Calculated properties

[LDA] Cr3Te in Fm-3m, No. 225: lattice parameter along the a axis = 5.909 Å, D_calc = 9.129 g/cc, nearest-neighbor distance averaged over all atoms = 2.559 Å, minimum interatomic distance = 2.559 Å
[PBE0@PBE] 8H-zinc sulphide: calculated widest band gap in the vicinity of the Fermi level = 3.931 eV, calculated occupied-unoccupied gap = 3.931 eV [experiment: band gap 3.83 eV (8H)]
[r²SCAN+SOC] rock-salt yttrium phosphide in Fm-3m, No. 225, La(Y), substitution level 1/16 (remark: doubtful: it includes the strain energy of another functional's geometry): substitution energy = 0.37 eV
[HSE03] AlTaO4 in C2/m, (001) surface, 6.1 Å film: EA = 2.00 eV